r2SCAN gives Cu [Fm3̄m, no. 225] (in shear on (111) along [1-10], other stresses relaxed) a true shear stress at a shear strain of 1.4% of 0.52 GPa, a true shear stress at a shear strain of 3.5% of 1.26 GPa, a true shear stress at a shear strain of 7% of 2.24 GPa, a true shear stress at a shear strain of 10.5% of 2.76 GPa, a true shear stress at a shear strain of 12.2% of 2.82 GPa and a true shear stress at a shear strain of 14% of 2.77 GPa. rev-vdW-DF2 gives the reaction SiBr2I* → SiBrI* + Br* on Sc/Si-terminated ScSi(010) (axes c < a < b) (remark: further bonds break past the saddle) a transition-state Br–Si bond length for the bond being broken of 2.83 Å, a modulus of the imaginary harmonic frequency of the transition structure on a rigid slab of 59 cm-1, a q_Bader(ads) at the TS of -1.21 e and a zero-point energy correction to the forward activation energy of -0.01 eV.